Computed values

## CdNi2Br6, ultrathin sheet, ΔL/L_0 = +2% along the in-plane direction orthogonal to a shortest lattice vector, other dimensions clamped
DFT (PBEsol) results
average nearest-neighbor distance: 2.543 angstrom
vertical height h between the lowest and highest atoms: 3.012 angstrom
shortest Br–X distance (X in the first shell): 2.504 angstrom
largest Br–ligand distance in the first coordination shell: 2.795 angstrom

## cubic GaAs, +2.25% [110]/[001] shear strain
DFT (PBEsol) results
average nearest-neighbor distance: 2.453 angstrom
shortest As–X distance (X in the first shell): 2.453 angstrom
largest As–ligand distance in the first coordination shell: 2.476 angstrom

## MoReTe4, ultrathin sheet
DFT (PBEsol) results
average nearest-neighbor distance: 2.693 angstrom
vertical height h between the lowest and highest atoms: 4.060 angstrom
a: 3.367 angstrom
lattice constant b: 6.181 angstrom
average distance from the Te site to its 3 nearest neighbors: 2.734 angstrom

## CoPtSi4 (space group No. 141), fixed CoNiSi4 cell
DFT (PBEsol) results
average nearest-neighbor distance: 2.262 angstrom
average distance from the Pt site to its 8 nearest neighbors: 2.386 angstrom